According to B3LYP-D4/C-PCM, the second transition state in the aqueous cleavage of the Si-O bond of Si((CH2)3NH2)(OH)2-OSiH3 (a cluster model of a low-k film or a silane's monolayer) by H3PO4 (3 further explicit waters, etchant at 1 mol/L, associative path; at this point: Si-O breaks and H transfer) has a r(Si–O_leaving) of 1.937 angstrom and an imaginary frequency (absolute value) of 772 cm-1.
At the B3LYP-D4/C-PCM level, the transition state in the aqueous cleavage of the Si-O bond of Si(C(CH3)3)(CH3)2-OSiH3 (a cluster model of a silylated oxide or low-k film) by HF with H3O⁺ (3 further explicit waters, etchant at 1 mol/L, its parts already together, direct path with no adduct; at this point: Si-F forms, Si-O breaks and 3 H transfers) shows a r(Si–O_leaving) of 1.913 angstrom, an imaginary frequency (absolute value) of 252 cm-1, a Si···F distance for the bond being formed of 2.184 angstrom and a ∠(incoming group···central atom–leaving group) of 173 degrees.
At the B3LYP-D4/C-PCM level, the first reaction intermediate formed when the HF2⁻ ion cleaves the Si-O bond of Si(OSiH3)F2-OSiH3 (a model cluster for SiO2) in aqueous solution (6 further explicit waters, etchant at 1 mol/L, associative path; at this point: adduct) shows a r(Si–O_leaving) of 1.664 angstrom.
According to B3LYP-D4/C-PCM, the first transition state in the aqueous cleavage of the Si-O bond of Si(OH)2F-OH by water (helped by H3PO4) (3 further explicit waters, etchant at 1 mol/L, associative path; at this point: Si-O forms) has a r(Si–O_leaving) of 1.632 angstrom, an imaginary frequency (absolute value) of 139 cm-1, a Si···O distance for the bond being formed of 2.228 angstrom and a ∠(incoming group···central atom–leaving group) of 86 degrees.